Computed values

compound  case  theory  remark  Fermi level position above the Si₀.₂₅Ge₀.₇₅ VBM where the stable charge state changes between +1 and 0 [eV]  Fermi level position above the Si₀.₂₅Ge₀.₇₅ VBM where the stable charge state changes between 0 and -1 [eV]
interstitial H near the interface of SiO2 on relaxed Si0.25Ge0.75(001)  8.6 Å into the Si0.25Ge0.75 from interface 1, bonded to 1 Ge + 1 Si at charge +1, bonded to 1 Si at charge -1  TASK  one site in one model; a metastable level in HSE06; the same calculation in HSE06 missed its lab check  0.46  0.01